Simulation summary

orthorhombic ZrMo$_3$ (space group #71), on the lattice of TiMo3
functional: r²SCAN
mean NN distance: 2.692 Å
average nearest-neighbor distance at the 14-coordinate Zr site: 2.914 Å

hexagonal W$_2$Zr$_3$N$_5$ (space group #187)
functional: PET-OMat-S (machine-learned potential)
remark: without LO-TO splitting
highest optical phonon frequency at Γ: 583 1/cm

trigonal Sn$_2$VMo$_2$S$_{10}$ (space group #164)
functional: rVV10
average volume per atom: 20 A^3/atom

hexagonal BaHSeI (space group #186)
functional: r²SCAN
K$_0$: 17 GPa

ramsdellite TiO$_2$, +2.4% uniaxial strain along [001], other dimensions held
functional: r2SCAN+D3(BJ)
energy relative to the unstrained structure: 2.230 meV per atom
uniaxial normal stress (compression negative): 2.649 GPa

4H hexagonal Ag, -1% uniaxial strain along [11-20]
functional: PBEsol+SOC
mean density of states in a window of roughly ±0.2 eV centred on E$_F$: 0.278 states/eV per atom
⟨v$_F$⟩: 13.50 10⁵ m/s

monoclinic AsOFCl$_2$ (space group #14)
functional: r2SCAN+D3(BJ)
average electron effective mass: 0.89 m_e

tetragonal Zr$_5$Ni$_4$Al (space group #83), -1.6% uniaxial strain along [110]
functional: r²SCAN
mean density of states in a window of roughly ±0.2 eV centred on E$_F$: 0.626 states/eV per atom
energy relative to the unstrained structure: 1.898 meV per atom
uniaxial normal stress (compression negative): -2.091 GPa